Calculated properties

Q: What does r2SCAN give for the Ba2PtSi (010) surface (Amm2, orthorhombic) (5.0 Å film)?
A: The specific surface energy is 0.45 J/m².

Q: What does HSE06 give for the (100) surface of Ba5RhAu2 (Pbam) (9.0 Å film) (remark: doubtful: it includes the strain energy of another functional's geometry)?
A: The specific surface energy is 0.23 J/m².

Task: estimate the HSE06 result for the hexagonal LaH3O3 (0001) surface (P63/m, hexagonal) (3.8 Å film).
Answer: specific surface energy 0.33 J/m²

Q: What does LDA give for the (100) surface of TlGaSe2 (I4/mcm) (8.0 Å film) (remark: doubtful: it includes the strain energy of another functional's geometry)?
A: The specific surface energy is 0.26 J/m².

Task: estimate the r2SCAN+D3(BJ) result for the Mg3Zn2 (100) surface (Immm, orthorhombic) (6.6 Å film).
Answer: specific surface energy 1.08 J/m²

Q: What does EAM (force field) give for the Co4Pt3Pd2Ni (110) surface (P4/mmm, tetragonal) (5.6 Å film)?
A: The specific surface energy is 2.23 J/m².

Task: estimate the PBEsol result for the Nb2Ni (100) surface (I4/mcm, tetragonal) (12.3 Å film).
Answer: specific surface energy 2.76 J/m²

Q: What does r2SCAN+D3(BJ)-ATM+SOC give for the KSrBi (10-10) surface (P63/mmc, hexagonal) (10.2 Å film) (remark: doubtful: it includes the strain energy of another functional's geometry)?
A: The specific surface energy is 0.88 J/m².

Q: What does r2SCAN+rVV10 give for the Ta2Mn (001) surface (I4/mmm, tetragonal) (9.7 Å film)?
A: The specific surface energy is 3.66 J/m².

Task: estimate the SG4 result for the (10-11) surface of Ca4Se3 (R-3m) (10.6 Å film) (remark: doubtful: it includes the strain energy of another functional's geometry).
Answer: specific surface energy 0.91 J/m²

Q: What does PBEsol give for the (010) surface of Au2Ag3 (Immm) (6.1 Å film)?
A: The specific surface energy is 1.16 J/m².

Q: What does PBEsol give for the RuCo2CuAl4 (100) surface (I4/mmm, tetragonal) (5.9 Å film)?
A: The specific surface energy is 2.28 J/m².

Task: estimate the r2SCAN result for the Au5In (110) surface (P2/m, monoclinic) (11.4 Å film) (remark: doubtful: the cells may differ in a second way, such as a distortion that only some of them made, so their differences needn't come from the stated change).
Answer: specific surface energy 0.65 J/m²

Task: estimate the optB88-vdW result for the In2GaAl2As5 (100) surface (C2, monoclinic) (18.5 Å film) (remark: doubtful: it includes the strain energy of another functional's geometry).
Answer: specific surface energy 0.91 J/m²

Task: estimate the WC result for the Pd5Sn (110) surface (C2/m, monoclinic) (10.8 Å film) (remark: doubtful: it includes the strain energy of another functional's geometry).
Answer: specific surface energy 1.72 J/m²

Q: What does PBEsol give for the (010) surface of Pb4SSeTe2 (C2/m) (4.4 Å film)?
A: The specific surface energy is 0.26 J/m².

Q: What does r2SCAN+rVV10 give for the (010) surface of K2Ni3Se4 (Fddd) (10.4 Å film) (remark: doubtful: it includes the strain energy of another functional's geometry)?
A: The specific surface energy is 0.93 J/m².

Task: estimate the PBEsol result for the CsCl-type LaAg (110) surface (15.9 Å film).
Answer: specific surface energy 0.82 J/m²

Q: What does PBEsol give for the Zr2Co2Cu (100) surface (P4/mbm, tetragonal) (13.2 Å film)?
A: The specific surface energy is 2.20 J/m².

Task: estimate the PBEsol result for the LaN2 (010) surface (C2/c, monoclinic) (6.1 Å film).
Answer: specific surface energy 1.12 J/m²

Q: What does LDA give for the K3BAs2 (110) surface (C2/c, monoclinic) (12.6 Å film) (remark: doubtful: it includes the strain energy of another functional's geometry)?
A: The specific surface energy is 0.29 J/m².

Q: What does PBEsol give for the Ba4Bi2S (010) surface (C2/m, monoclinic) (9.6 Å film)?
A: The specific surface energy is 0.59 J/m².

Task: estimate the PBEsol result for the Ca4PtAu (101) surface (P4/mmm, tetragonal) (16.2 Å film).
Answer: specific surface energy 0.50 J/m²

Q: What does r2SCAN give for the Cs5CuBi2 (10-10) surface (R-3m, rhombohedral) (9.3 Å film)?
A: The specific surface energy is 0.28 J/m².

Task: estimate the PBEsol result for the Y2ZrRh3 (10-10) surface (P-3m1, trigonal) (4.1 Å film).
Answer: specific surface energy 1.58 J/m²

Task: estimate the r2SCAN+SOC result for the BaMgCu2 (11-20) surface (R-3m, rhombohedral) (9.0 Å film).
Answer: specific surface energy 0.70 J/m²

Q: What does r2SCAN give for the Y4ScSb5 (100) surface (I4/m, tetragonal) (4.8 Å film)?
A: The specific surface energy is 0.85 J/m².

Task: estimate the WC result for the Sc4TiSb5 (110) surface (I4/mmm, tetragonal) (11.5 Å film) (remark: doubtful: it includes the strain energy of another functional's geometry).
Answer: specific surface energy 0.65 J/m²

Q: What does r2SCAN+SOC give for the BaCaZn (110) surface (I4mm, tetragonal) (13.6 Å film)?
A: The specific surface energy is 0.45 J/m².

Task: estimate the PBEsol result for the (11-20) surface of MnFePdNi (P3m1) (5.1 Å film).
Answer: specific surface energy 2.24 J/m²

Task: estimate the r2SCAN result for the K3H2F (100) surface (Immm, orthorhombic) (7.7 Å film).
Answer: specific surface energy 0.37 J/m²

Task: estimate the HSEsol result for the YNi2SiP (100) surface (I4mm, tetragonal) (7.7 Å film) (remark: doubtful: it includes the strain energy of another functional's geometry).
Answer: specific surface energy 2.01 J/m²